When interstitial Au in HfO2 (Pca21) (in the lowest form on its migration path) is calculated with DFT-PBEsol (remark: a rival form or path lies close; not checked against measurements), the minimum principal component of the elastic dipole tensor, charge state +3, Fermi level at the valence band maximum (positive for expansion) is 21.9 eV, the P$_{2}$ (principal elastic dipole components ordered P$_{1}$ ≤ P$_{2}$ ≤ P$_{3}$, positive = expansive), q = +3, E$_{F}$ = E$_{VBM}$ is 25.2 eV and the largest elastic dipole eigenvalue at charge +3, Fermi energy at the valence-band maximum (positive if the lattice expands) is 45.0 eV.

When the ($\mathrm{Si_{In}}$–$\mathrm{v_{Ga}}$) defect complex in CuAu-type InGaAs$_{2}$ (ordered alloy, lowest-energy configuration for each charge state) is calculated with DFT-r2SCAN (remark: not checked against measurements), the minimum principal component of the elastic dipole tensor, charge state -1, Fermi level at the valence band maximum (positive for expansion) is -16.1 eV, the P$_{2}$ (principal elastic dipole components ordered P$_{1}$ ≤ P$_{2}$ ≤ P$_{3}$, positive = expansive), q = -1, E$_{F}$ = E$_{VBM}$ is -10.8 eV and the largest elastic dipole eigenvalue at charge -1, Fermi energy at the valence-band maximum (positive if the lattice expands) is -8.1 eV.

We ran DFT-HSE06 on the point defect $\mathrm{P_{In}}$ in zinc blende InP (most favourable atomic arrangement for each defect charge) and found that its minimum principal component of the elastic dipole tensor, charge state +1, Fermi level at the valence band maximum (positive for expansion) is -7.0 eV, its P$_{2}$ (principal elastic dipole components ordered P$_{1}$ ≤ P$_{2}$ ≤ P$_{3}$, positive = expansive), q = +1, E$_{F}$ = E$_{VBM}$ is -7.0 eV and its largest elastic dipole eigenvalue at charge +1, Fermi energy at the valence-band maximum (positive if the lattice expands) is 1.1 eV.

When the point defect $\mathrm{Fe_{i}}$ in β-Si$_{3}$N$_{4}$ (P6$_{3}$/m) (ground-state configuration along the migration path) is calculated with DFT-PBEsol (remark: the supercell may bias an open shell's anisotropy; not checked against measurements), the algebraically smallest eigenvalue of P$_{ij}$, the elastic dipole tensor, in the 0 charge state (positive if the crystal expands) is -1.8 eV, the intermediate eigenvalue of the elastic dipole tensor in charge state 0 (positive for lattice expansion) is -1.8 eV and the largest eigenvalue of the defect force-dipole tensor at charge 0 (positive when the defect expands the lattice) is 9.3 eV.

We ran DD-r2SCAN on the ($\mathrm{F_{O}}$–$\mathrm{v_{O}}$) defect complex in cubic Sc$_{2}$O$_{3}$ (most favourable atomic arrangement for each defect charge) (remark: not checked against measurements) and found that its minimum principal component of the elastic dipole tensor, charge state -1, Fermi level at the valence band maximum (positive for expansion) is 4.2 eV, its P$_{2}$ (principal elastic dipole components ordered P$_{1}$ ≤ P$_{2}$ ≤ P$_{3}$, positive = expansive), q = -1, E$_{F}$ = E$_{VBM}$ is 6.6 eV and its largest elastic dipole eigenvalue at charge -1, Fermi energy at the valence-band maximum (positive if the lattice expands) is 9.5 eV.

We ran DD-r2SCAN on Ga on In's site in InGaZnO4 (P2/m) (with its cations ordered, in its lowest form at each charge) (remark: not checked against measurements) and found that its algebraically smallest eigenvalue of P$_{ij}$, the elastic dipole tensor, in the 0 charge state (positive if the crystal expands) is -12.0 eV, its intermediate eigenvalue of the elastic dipole tensor in charge state 0 (positive for lattice expansion) is -11.3 eV and its largest eigenvalue of the defect force-dipole tensor at charge 0 (positive when the defect expands the lattice) is -4.6 eV.

We ran DFT-r2SCAN on the ($\mathrm{B_{C}}$–$\mathrm{N_{C}}$) defect complex in 4H-SiC (most favourable atomic arrangement for each defect charge) (remark: not checked against measurements) and found that its minimum principal component of the elastic dipole tensor, charge state +1, Fermi level at the valence band maximum (positive for expansion) is -1.7 eV, its P$_{2}$ (principal elastic dipole components ordered P$_{1}$ ≤ P$_{2}$ ≤ P$_{3}$, positive = expansive), q = +1, E$_{F}$ = E$_{VBM}$ is 2.7 eV and its largest elastic dipole eigenvalue at charge +1, Fermi energy at the valence-band maximum (positive if the lattice expands) is 7.9 eV.

We ran DFT-r2SCAN on the point defect $\mathrm{O_{i}}$ in HfZrO$_{4}$ (Pc) (ordered alloy, lowest-energy configuration for each charge state) (remark: not checked against measurements) and found that its minimum principal component of the elastic dipole tensor, charge state -2, Fermi level at the valence band maximum (positive for expansion) is 1.1 eV, its P$_{2}$ (principal elastic dipole components ordered P$_{1}$ ≤ P$_{2}$ ≤ P$_{3}$, positive = expansive), q = -2, E$_{F}$ = E$_{VBM}$ is 7.4 eV and its largest elastic dipole eigenvalue at charge -2, Fermi energy at the valence-band maximum (positive if the lattice expands) is 19.4 eV.

When the point defect $\mathrm{Sb_{N}}$ in wurtzite GaN (most favourable atomic arrangement for each defect charge) is calculated with DFT-HSE06 (remark: not checked against measurements), the algebraically smallest eigenvalue of P$_{ij}$, the elastic dipole tensor, in the 0 charge state (positive if the crystal expands) is 29.7 eV, the intermediate eigenvalue of the elastic dipole tensor in charge state 0 (positive for lattice expansion) is 29.7 eV and the largest eigenvalue of the defect force-dipole tensor at charge 0 (positive when the defect expands the lattice) is 30.8 eV.

When the ($\mathrm{C_{O}}$–$\mathrm{H_{i}}$) defect complex in monoclinic ZrO$_{2}$ (P2$_{1}$/c) (most favourable atomic arrangement for each defect charge) is calculated with DFT-r2SCAN (remark: not checked against measurements), the minimum principal component of the elastic dipole tensor, charge state +1, Fermi level at the valence band maximum (positive for expansion) is -0.1 eV, the P$_{2}$ (principal elastic dipole components ordered P$_{1}$ ≤ P$_{2}$ ≤ P$_{3}$, positive = expansive), q = +1, E$_{F}$ = E$_{VBM}$ is 5.8 eV and the largest elastic dipole eigenvalue at charge +1, Fermi energy at the valence-band maximum (positive if the lattice expands) is 8.7 eV.

When Sn on Co's site in hcp Co (P63/mmc) is calculated with DFT-PBEsol (remark: the same calculation in RPBE missed its lab check), the lowest principal elastic dipole moment (positive sign: defect expands the lattice) is 11.8 eV, the intermediate principal elastic dipole component (sign convention: positive = expansive) is 11.8 eV and the largest principal value of the elastic dipole tensor (positive for lattice expansion) is 13.2 eV.

We ran DFT-HSE06 on the ($\mathrm{B_{Mg}}$–$\mathrm{B_{Mg}}$) defect complex in rock salt MgO (most favourable atomic arrangement for each defect charge) (remark: not checked against measurements) and found that its minimum principal component of the elastic dipole tensor, charge state +2, Fermi level at the valence band maximum (positive for expansion) is 0.3 eV, its P$_{2}$ (principal elastic dipole components ordered P$_{1}$ ≤ P$_{2}$ ≤ P$_{3}$, positive = expansive), q = +2, E$_{F}$ = E$_{VBM}$ is 5.5 eV and its largest elastic dipole eigenvalue at charge +2, Fermi energy at the valence-band maximum (positive if the lattice expands) is 14.8 eV.